DFT results

formula  symmetry  system  functional  remark  result
BaPbSn2O6  Amm2  -0.5% biaxial strain in the (001) plane  GGA-PBEsol  doubtful  hole mass (harmonic mean over directions) 1.397 m_e
Be2InN2Cl  P-6m2  -  SevenNet-l3i5+D3(BJ) (machine-learned potential)  -  lowest optical phonon at the zone centre (negative if imaginary) 84.35 cm⁻¹
tetragonal ordered CsBr₀.₅I₀.₅  P4/mmm  -  GGA-PBEsol  -  elastic constant C33 26.65 GPa; elastic constant C44 2.49 GPa
monoclinic ordered Sn₀.₅Ge₀.₅Si₂N₄  Pm  ε_biax = +2.4% in the (001) plane  GGA-PBE  -  lattice constant a 8.075 Å; lattice constant b 3.109 Å; lattice constant c 7.903 Å; density 4.030 g/cm³; mean distance to the nearest neighbour 1.780 Å; shortest distance from Sn to its first shell of neighbours 1.961 Å